First-principles data

With DFT-r2SCAN, we obtain for C on Al's site in wurtzite AlN (space group P63mc) (net spin 1 μB at charge 0 and 0 μB at charge -1) (remark: such values missed their lab check) an emission FWHM at 0 K for hole capture in charge state -1 of 0.80 eV.
Calculations on a Ga dangling bond (backed by three N) with added NH2 near the interface of Al2O3 on Al0.25Ga0.75N(0001) (0.8 Å inside Al0.25Ga0.75N from interface 1, Al2O3/Al0.25Ga0.75N on the (0001) Ga face) with DFT-r2SCAN (remark: one site in one model; one charge is only metastable; the glass itself may hold the carrier; a lower structure may be missing; the passivant also bonds to other atoms; its depth differs with its charge; the same calculation in HSE06 missed its lab check) yield a Fermi level position above the Al0.25Ga0.75N VBM where the stable charge state changes between +2 and +1 of -0.10 eV.
With DFT-HSE06, we obtain for a near-interfacial O_i defect in a heterostructure of a-Al2O3 on bixbyite In2O3(001) (0.0 Å into the amorphous Al2O3 from interface 2, bonded to 1 Al + 1 In + 1 O at charge +2, bonded to 4 In at charge -2) (remark: one site in one model; one charge is only metastable; the defect moves or rebonds away from this site; its depth differs with its charge; this method missed its lab check; includes rebonding) a 1D configuration coordinate offset ΔQ, charge states 0/-1 of 19.0 amu^½ Å.
With ωB97M-V//ωB97X-D3(BJ), we obtain for the gas-phase dissociative ionization e⁻ + TiF3(NMe2) → TiF3 + NMe2⁺ (rearranged) + 2 e⁻ (remark: not checked against measurements; unsure, as CCSD(T) disagrees) a thermochemical reaction threshold ΔE(0 K) of 8.77 eV.
With ωB97M-V/SMD//B3LYP-D4, we obtain for the first transition state in the aqueous cleavage of the Si-O bond of Si(OH)2-O in the ring Si(OH)2O(SiH2O)4 (a cluster model of SiO2) by H2PO4⁻ (3 further explicit waters, etchant at 1 mol/L, associative path; at this point: Si-O forms) a Si–O(leaving group) Wiberg bond index of 0.68, an intrinsic atomic orbital (IAO) charge on the Si center of 1.89 e, a q_IAO(leaving O) of -1.01 e and a Wiberg bond index of the forming Si–O bond of 0.21.
With ωB97M-V//r²SCAN+rVV10, we obtain for Si(100)-(2×1) with one NH2 and one H on each dimer (NH2 all on the same side of the row) and adsorbed C2H6 (0.85 intact molecules per nm²) (remark: not checked against measurements) a binding energy to the surface (negative if bound) of -0.25 eV.
Calculations on the band of the symmetric N-C stretch of CH3 bonded to N (3 modes per cell) at the reacting site after the step Zn-O-H* + Hf(NMe2)4 → Zn-O-Hf(NMe2)3* + HNMe2 (earlier: ZnMe2 binds at O-H and loses Me as CH4, then H2O replaces the grafted group's Me with OH, releasing CH4) on α-cristobalite SiO2(101) with 4.9 single silanols per nm² (1.6 nm² cell) with DFT-PBEsol (remark: the product may have lower forms) yield an average interatomic distance in the bonds that stretch of 1.454 Å.
Calculations on La_{Zr}–Y_{Hf} in ZrHfO4 (space group Pc, monoclinic) (polar orthorhombic phase, Hf and Zr in alternate (001) planes, charge -1, spin 1/2, about C1 symmetry, nucleus: Zr with 7 O at 2.03 to 2.31 Å, 2.13 Å from the atom with the most spin) with DFT-HSE06 (remark: this charge is never the stable one; the sign means little, as η is near 1) yield a quadrupole interaction constant eQV_zz/h for zirconium-91 of 33.1 MHz and a quadrupolar asymmetry parameter η_Q of 0.98.
With DFT (LDA), we obtain for BaZrO3 (perovskite, 8 f.u.) with Mg-for-Zr substitution (×1) and O vacancy (×1) (most stable configuration found, fully relaxed, monoclinic Cm, pseudocubic a ≤ b ≤ c) (remark: the same calculation in r2SCAN+rVV10 missed its lab check; functionals disagree on whether it's polar; the cell is polar, so this may be a frozen ferroelectric's response) a polar soft-mode frequency ω_SM along a of 208 cm⁻¹, a soft TO mode frequency for E ∥ b of 208 cm⁻¹, a soft-mode wavenumber along c of 85 cm⁻¹, a fractional soft-mode contribution to ε_ion along a of 0.09, a fraction of the b-axis ionic permittivity due to the soft mode of 0.09 and a Δε_soft/ε_ion along c of 0.15.
With LAK ΔSCF on r²SCAN geometries, we obtain for a Zn atom (neighbours O at 2.03, 2.08, 2.11, 2.12 and 2.14 Å; nearest metal Ga at 2.92 Å) in amorphous indium gallium zinc oxide with an atomic ratio of In:Ga:Zn = 2:3:1 (pristine structure from quench run 7) (remark: not checked against measurements; a learned potential made the glass) a Zn 2p chemical shift in binding energy, referenced to the average of all Zn sites in the defect-free film of 0.10 eV.
Calculations on a Zn atom (bonded to 4 O; to 3 O without the defect; 3.75 Å from the defect) at interstitial H (charge -1; as H on metal; nearest metals Zn at 1.6 Å, Zn at 1.7 Å, In at 2.8 Å, Zn at 2.8 Å and Zn at 3.3 Å) in amorphous In-Zn oxide (In:Zn = 1:2) with DFT-r2SCAN (remark: such values missed their lab check; a learned potential made the glass; usually not the lowest form at this charge) yield a ⁶⁷Zn C_Q of -21.5 MHz and a η_Q of 0.66.
With PBEsol + harmonic transition-state theory on rescaled r²SCAN geometries and vibrations, we obtain for oxygen diffusing interstitially in NbSi2 (space group P6222, hexagonal) (along the fastest axis, parallel to the (001) plane, H2O and H2 partial pressures of 1 bar each, dilute-solution approximation, compound formation neglected) (remark: not checked against measurements; reaching this path from the most stable site may cost more) a log10 permeability in atoms/(m·s) at 100 °C of -14.7, a log10 permeability in atoms/(m·s) at 400 °C of 0.5 and a log10 permeability in atoms/(m·s) at 800 °C of 7.8.
Calculations on an O vacancy with added H near the interface of amorphous Al2O3 on amorphous InGaZnO4 (0.4 Å into the amorphous Al2O3 from interface 2) with DFT-HSE06 (remark: one site in one model; one charge is only metastable; the passivant doesn't stay bonded at the defect; the defect moves or rebonds away from this site; includes a wider rearrangement of the stack; an unsure charge correction; its depth differs with its charge; this method missed its lab check) yield a (+3/+2) charge transition level above the VBM of amorphous InGaZnO4 of 4.96 eV and a (+3/+1) charge transition level above the VBM of amorphous InGaZnO4 of 3.57 eV.
Calculations on an ordered monolayer of the carboxylic acid C7H5F9O2 (R-COOH → RCOO* + ½ H2, R = 1H,1H,2H,2H-perfluorohexyl) on bare Cu(100) (2.63 molecules per nm², 1 per cell) with optB88-vdW on rev-vdW-DF2 geometries (remark: not checked against measurements) yield a monolayer formation energy per molecule from the uncoated substrate and the vapor (negative values favorable) of -1.62 eV.
With r²SCAN+rVV10, we obtain for CO adsorbed on hydroxylated monoclinic ZrO2(-111), with 2.3 terminal OH, 2.3 bridging OH and 2.3 H2O per nm² (coverage 0.75 per nm², intact) a net Bader charge of the adsorbate of 0.00 e and an adsorption-induced change in vacuum level, ΔE_vac of -0.11 eV.
With DD-r²SCAN, we obtain for a Cu_{Ti} center in tetragonal TiSrO3 (total magnetization (μB): 0 for q = +1, 1 for q = 0) (remark: a lower electronic state was found; depends on the cell's size; may include a distortion of the host itself; such barriers missed their lab check, and real ones can be far lower) a height of the crossing point above the initial-state minimum in the configuration coordinate diagram, electron capture at q = +1 of 0.48 eV, a Marcus electron-capture barrier, q = +1 of 0.56 eV, a classical barrier for hole capture at charge state 0 (configuration-coordinate diagram) of 0.03 eV and a Marcus barrier for hole capture in charge state 0 of 0.04 eV.
With r²SCAN on HSE06 geometries, we obtain for Ti_{Hf}–O_{i} in ferroelectric orthorhombic HfO2 (charge -1, spin 1/2, about C1 symmetry, nucleus: O with 1 Ti at 1.92 Å, 1 O at 2.02 Å and 2 Hf at 2.08 to 2.39 Å, part of the defect, 2.02 Å from the atom with the most spin) (remark: this charge is never the stable one; the electron may be partly the host's own) a ¹⁷O nuclear quadrupole coupling e²Qq/h of -5.34 MHz and a spin density integrated over the atom's Voronoi cell of 0.375 electrons.
Calculations on an O atom (bonded to 3 Ga; 2.65 Å from the defect) (the lower in coupling of 2 such) at an O vacancy holding one H (charge +1; as H on metal; the missing O was bonded to 3 Ga; nearest metals Ga at 1.9 Å, Ga at 1.9 Å, Ga at 2.2 Å, Ga at 3.2 Å and Ga at 3.4 Å) in amorphous Ga2O3 (a-Ga2O3) with DFT-r2SCAN (remark: such values missed their lab check; a learned potential made the glass; the sign means little, as η is near 1) yield a NQCC C_Q for ¹⁷O of -4.51 MHz and a η_Q of 0.92.
With DFT-PBEsol, we obtain for randomly distributed Ti_Rh substitutional defects in Rh (space group Fm-3m, cubic) (5.8 defects per 100 lattice sites) a density ρ of 12.2 g/cm^3 and a volume change relative to the perfect crystal with the same number of lattice sites (uncertainty at least 0.5 percentage points) of 0.5 %.
With r²SCAN+rVV10, we obtain for Be-Ti co-doped wurtzite GaN with 4.17% Be and 4.17% Ti on the cation sites (fully relaxed, one Ga44Be2Ti2N48 SQS, uniform switching through the layered hexagonal (P6_3/mmc) structure) (remark: this method missed its lab check; real films switch at far lower fields) a homogeneous-switching coercive field from the path's steepest slope, forward of 35.7 MV/cm and an intrinsic E_c from the steepest slope of the path (backward) of 35.1 MV/cm.
With RPBE on rescaled rev-vdW-DF2 geometries, we obtain for Sb in place of one Al atom 2.1 Å below the Al/Ru-terminated RuAl(110) surface (remark: the same calculation in rev-vdW-DF2 missed its lab check on pure metals) a substitutional impurity formation energy (μ_Sb set by gaseous SbH3 minus 3/2 H2, μ_Al by bulk solid Al) of 0.14 eV and a segregation energy E_seg with respect to the same type of site at a depth of 4.2 Å (negative if this site is favoured) of 0.03 eV.
With DFT-HSE06, we obtain for Tc on Si's site in β-Si3N4 (space group P63/m) (charge 0, spin 1/2, about Cs symmetry, nucleus: N with 2 Si at 1.70 to 1.71 Å and 1 Tc at 1.90 Å, 1.9 Å from the atom with the most spin, mean of 2 alike) an isotropic part of the nitrogen-14 hyperfine tensor of 0.57 MHz, a nitrogen-14 anisotropic hyperfine parameter (A∥ − a)/2 of 5.15 MHz, a quadrupolar coupling constant C_Q for nitrogen-14 of -1.51 MHz, a quadrupolar asymmetry parameter η_Q of 0.19, a spin density integrated over the atom's Voronoi cell of 0.091 electrons and an atomic s spin population ρ_s (PAW sphere) of 0.001 electrons.
Calculations on Al3Sc (space group Pm-3m) (L12 structure, under a constant hydrostatic pressure of 4 GPa, in tension along [111], other stresses relaxed, stress and strain counted from the hydrostatic state) with DFT-r2SCAN yield a σ_true (tension, ε = 1%) of 2.22 GPa, a σ_true (tension, ε = 2.5%) of 5.21 GPa, a σ_true (tension, ε = 5%) of 9.47 GPa, a σ_true (tension, ε = 7.5%) of 12.9 GPa, a σ_true (tension, ε = 10%) of 15.7 GPa and a σ_true (tension, ε = 12.5%) of 18.0 GPa.
With ωB97X-D3(BJ), we obtain for the reactant complex of the gas-phase oxidative addition Cu(acac) + CH3CH2I → Cu(C2H5)(acac)I (singlet; acac: acetylacetonate) a C–I distance (bond broken in the reaction) of 2.14 Å, a Mayer bond order (MBO) of the C–I bond cleaved during the reaction of 1.00, a Cu–C distance (bond formed in the reaction) of 3.35 Å, a Mayer bond order of the new Cu–C bond made by the reaction of 0.00, a Cu–I distance (bond formed in the reaction) of 2.45 Å and a Mayer bond order of the new Cu–I bond made by the reaction of 0.63.
Calculations on the reaction Si2H6* → SiH3SiH2* + H* on Co/Si-terminated CoSi(100) precovered with 1.3 iPr-amd per nm² (1.56 nm² cell, iPr-amd: N,N'-diisopropylacetamidinate) with harmonic transition-state theory on rev-vdW-DF2 (remark: this method missed its lab check on clean surfaces' barriers) yield a log₁₀(k_−1/s⁻¹), reverse step, per site with θ = 1 for each reacting adsorbate, T = 300 °C of 3.7 and a log10 of the reactive sticking coefficient at 300 °C, neglecting site blocking by the layer of 0.0.
Calculations on the reaction SiH2Cl2(g) + H* → SiH2Cl* + HCl(g) (exchange with a surface group; the molecule's Cl atom bonds to the surface group's H atom, and the rest of the molecule stays on the surface) at a surface Ga atom on H-passivated GaN(0001) (three out of four top-layer atoms carry H, 1.05 nm² simulation cell) with ωB97M-V//r²SCAN+rVV10 (remark: not checked against measurements) yield an activation energy referenced to an intermediate of 1.32 eV, a ΔE_TS with reactants at infinite separation as reference of 0.38 eV, a reverse barrier from an intermediate of 0.74 eV and an overall reaction barrier, maximum energy rise from any state to a subsequent state, including product desorption of 1.62 eV.
Calculations on a polar tetragonal (P4mm) BaTiO3(001) slab between the (001) faces of two short-circuited iron electrodes (16 cation planes thick, ending in TiO2 below and BaO above, bcc Fe strained to fit the film, abrupt single-domain model, polarized away from the top interface, reached by spontaneous reversal from the opposite polarity) with PBEsol with a finer k-mesh on r²SCAN+rVV10 geometries (remark: the same calculation in HSE06 missed its lab check; carriers spilled into the film in r2SCAN+rVV10, so barriers and fields reflect a pinned band edge, not the interface) yield an n-type Schottky barrier with polarisation pointing away from the interface of -0.05 eV, a φ_Bn at the interface where P points from the film into the electrode of -0.12 eV, a hole barrier height for polarization directed away from the interface of 1.88 eV and a p-type Schottky barrier with polarisation pointing towards the interface of 1.94 eV.
With PBEsol ΔSCF on r²SCAN+rVV10 geometries, we obtain for a C atom (in CH3Al; bonded to 3 H and Al) of the adsorbed product of the step AlMe2* → AlMe* + Me* (earlier: AlMe3 monomer dissociates at its bond to Me) on clean anatase TiO2(101) (coverage 0.86 × 10¹⁴ cm⁻²) (remark: not checked against measurements; the product may have lower forms) a C 1s core-level shift with respect to C bound to 3 H and Al in gaseous TMA of -0.55 eV.
Calculations on Cd_{In}–P_{In} in zinc-blende InP (charge -1, C1 symmetry, local vibrational mode: the 2nd highest of 10) with RPBE at r²SCAN's lattice yield a harmonic vibrational frequency (64-site supercell, single k-point) of 391 cm⁻¹.
With harmonic transition-state theory on r²SCAN+rVV10//rev-vdW-DF2, we obtain for breakdown of Mo(CO)2(NO) already adsorbed on molybdenum (110) into Mo(CO)2* and NO* (remark: the same calculation in rev-vdW-DF2 missed its lab check on barriers; the barrier may be far too high, as the path may not begin at the reactant's lowest pose; no saddle, as the path falls straight to the products) a log10 k_fwd (s⁻¹) at 200 °C of 5.7, a log10 k_fwd (s⁻¹) at 300 °C of 6.9, a log10 k_fwd (s⁻¹) at 400 °C of 7.7 and a log₁₀(k_−1/s⁻¹), reverse step, per site with θ = 1 for each reacting adsorbate, T = 300 °C of 7.2.
With ωB97M-V/SMD//B3LYP-D4, we obtain for the aqueous oxidation of the Ge-Sn bond of Ge(OH)3-SnH3 (a cluster model of GeSn) by peracetic acid (3 further explicit waters, etchant at 1 mol/L, an alternative to the lowest path found, multistep oxidation) (remark: this method missed its lab check) an activation free energy at 25 °C (largest rise from the reactants or any earlier minimum) of 98.1 kJ mol⁻¹.
With ωB97X-D3(BJ), we obtain for the pre-reaction complex of the gas-phase protolysis Sn(CH3)2F2 + HF → Sn(CH3)F3 + CH4 (S = 0) a H–C distance (bond formed in the reaction) of 3.40 Å and a Mayer bond order of the new H–C bond made by the reaction of 0.00.